DFT results

NbNiSn in F-43m, no. 216 was studied in MACE-MPA-0 (machine-learned potential), where its lowest zone-center optical phonon frequency (negative if imaginary) equals 194.9 cm⁻¹.

KTaN2 in I-42d, no. 122 was studied in DFT (PBEsol), where its lowest zone-center optical phonon frequency (negative if imaginary) equals 78.87 cm⁻¹.

Within DFT (PBEsol), VRh4Pt4 in I4/mmm, no. 139 is found to have a lowest zone-center optical phonon frequency (negative if imaginary) of 104.7 cm⁻¹.

KAg2SbSe4 in I-42m, no. 121 was studied in PET-OMAD-S (machine-learned potential), where its lowest zone-center optical phonon frequency (negative if imaginary) equals -51.03 cm⁻¹.

Within DFT (PBEsol), HfTi4C5 in I4/m is found to have a lowest zone-center optical phonon frequency (negative if imaginary) of 217.8 cm⁻¹.

Y3Pt2Si3 in Cmcm, no. 63 was studied in DFT (PBEsol), where its lowest zone-center optical phonon frequency (negative if imaginary) equals 51.59 cm⁻¹.

Ba2MgBi2 in Cmc2_1, no. 36 was studied in PET-MAD-S 1.6 (machine-learned potential), where its lowest zone-center optical phonon frequency (negative if imaginary) equals 39.57 cm⁻¹.

Mn2Ga2Si in P-3m1, no. 164 was studied in DFT (PBEsol), where its lowest zone-center optical phonon frequency (negative if imaginary) equals 46.82 cm⁻¹.

Within DFT (PBEsol), CoCuSn4 in R-3m, no. 166 is found to have a lowest zone-center optical phonon frequency (negative if imaginary) of 73.51 cm⁻¹.

Within EAM (force field), Ta2WCo9 in P-3m1, no. 164 is found to have a lowest zone-center optical phonon frequency (negative if imaginary) of 64.55 cm⁻¹.

Within DFT (PBEsol), W2RuNi in I4/mmm, no. 139 is found to have a lowest zone-center optical phonon frequency (negative if imaginary) of 134.8 cm⁻¹.

Pd6Au5Al in Immm, no. 71 was studied in MACE-MPA-0 (machine-learned potential), where its lowest zone-center optical phonon frequency (negative if imaginary) equals 51.50 cm⁻¹.

CrAsTe in P2_13, no. 198 was studied in DFT (PBEsol), where its lowest zone-center optical phonon frequency (negative if imaginary) equals 82.99 cm⁻¹.

Ba2Au6AgZn in C2/m, no. 12 was studied in DFT (r2SCAN), where its lowest zone-center optical phonon frequency (negative if imaginary) equals 18.43 cm⁻¹.

La3B4 in Immm, no. 71 was studied in PET-OMAD-S (machine-learned potential), where its lowest zone-center optical phonon frequency (negative if imaginary) equals 37.99 cm⁻¹.

Within MACE-MPA-0 (machine-learned potential), Ba2Pt2In in C2/c, no. 15 is found to have a lowest zone-center optical phonon frequency (negative if imaginary) of 46.66 cm⁻¹.

InGa3Se4 in P2/m, no. 10 was studied in PET-MAD-S 1.6+D3(BJ) (machine-learned potential), where its lowest zone-center optical phonon frequency (negative if imaginary) equals 17.32 cm⁻¹.

Within PET-OMat-S (machine-learned potential), Ru2PtNiAl4 in R-3m, no. 166 is found to have a lowest zone-center optical phonon frequency (negative if imaginary) of 130.6 cm⁻¹.

Within DFT (PBEsol), RhZnSn in F-43m is found to have a lowest zone-center optical phonon frequency (negative if imaginary) of 152.2 cm⁻¹.

Y4ScAg5 in P4/mmm was studied in DFT (PBEsol), where its lowest zone-center optical phonon frequency (negative if imaginary) equals 42.66 cm⁻¹.

Within DFT (PBEsol), Fe2PtNi in R-3m is found to have a lowest zone-center optical phonon frequency (negative if imaginary) of 75.77 cm⁻¹.

Ag2H2F5 in Immm, no. 71 was studied in DFT (PBEsol), where its lowest zone-center optical phonon frequency (negative if imaginary) equals -35.08 cm⁻¹.

YMn4Si2 in Cmmm, no. 65 was studied in SevenNet-l3i5 (machine-learned potential), where its lowest zone-center optical phonon frequency (negative if imaginary) equals 110.8 cm⁻¹.

TiIrPt in P6_3/mmc, no. 194 was studied in MACE-MPA-0 (machine-learned potential), where its lowest zone-center optical phonon frequency (negative if imaginary) equals 75.47 cm⁻¹.

Pb2SnSSe2 in P-3m1 was studied in MACE-MPA-0 (machine-learned potential), where its lowest zone-center optical phonon frequency (negative if imaginary) equals 36.15 cm⁻¹.

Within DFT (r2SCAN), Co2Ni8Zn in C2/m is found to have a lowest zone-center optical phonon frequency (negative if imaginary) of 147.5 cm⁻¹.

Within DFT (PBEsol), ScPd7Ga2 in I4/mmm, no. 139 is found to have a lowest zone-center optical phonon frequency (negative if imaginary) of 77.91 cm⁻¹.

IrNi5 in Cm, no. 8 was studied in DFT (r2SCAN), where its lowest zone-center optical phonon frequency (negative if imaginary) equals 109.5 cm⁻¹.

Within DFT (PBEsol), RuPt4Pd3 in I4/mmm, no. 139 is found to have a lowest zone-center optical phonon frequency (negative if imaginary) of 85.53 cm⁻¹.

TiNb2Si2 in P4/mbm, no. 127 was studied in PET-MAD-S 1.6 (machine-learned potential), where its lowest zone-center optical phonon frequency (negative if imaginary) equals 156.2 cm⁻¹.

Within PET-OMat-S (machine-learned potential), Nb3C2 in R-3c, no. 167 is found to have a lowest zone-center optical phonon frequency (negative if imaginary) of 160.8 cm⁻¹.

Ru2Ni3Cu2 in R3m, no. 160 was studied in DFT (PBEsol), where its lowest zone-center optical phonon frequency (negative if imaginary) equals 59.45 cm⁻¹.